HSE06 + Boltzmann transport with a constant mean free path gives Mg3Ni2Ga (Fd-3m) (r2SCAN structure) (remark: the same calculation in r2SCAN missed its lab check) a Hall carrier concentration n$_H$ at 295 K (from the magnitude of the mean R$_H$) of 4.19 ×10²² cm⁻³ and a Hall mobility μ$_H$ at 295 K per nanometer of mean free path of 1.03 cm2/V·s.
r2SCAN + Boltzmann transport with a constant mean free path gives Zr$_3$O (P6$_3$22) (at the r2SCAN equilibrium geometry) (remark: this method missed its lab check; so anisotropic that a polycrystal's value can lie far from the mean) a Hall carrier concentration n$_H$ at 295 K (from the magnitude of the mean R$_H$) of 2.67 ×10²² cm⁻³ and a Hall mobility μ$_H$ at 295 K per nanometer of mean free path of 1.11 cm2/V·s.